{"compound": "monoclinic HgTe2O5", "space_group": "#4", "method": "r2SCAN", "density [g/cm^3]": 6.76, "decomposition energy (negative if stable) [meV atom⁻¹]": 76, "cohesive energy of the solid [eV per atom]": 3.24}